DFT results

[PBEsol] trigonal scandium aluminum nitride (ScAlN₂) in P3m1 (remark: without LO-TO splitting): highest-frequency Γ mode without LO–TO splitting = 660 1/cm
[PBEsol] rhombohedral Si₂GeSn in R3m, +0.8% (0001) biaxial strain: near-Fermi-level density of states (DOS, window half-width ≈ 0.2 eV) = 0.071 states/eV per atom, energy relative to the unstrained structure = 1.226 meV per atom, mean biaxial stress (tension positive) = 1.134 GPa
[r2SCAN+SOC] MnF3 in Pm-3m: total magnetic moment per atom = 1.00 Bohr magnetons per atom
[vdW-DF3-opt1] tetragonal SrGa₂Bi intermetallic in P4/mmm, at the lattice parameters of SrSn₂Bi: softest optical mode frequency at q = 0 (negative if unstable) = -59.36 1/cm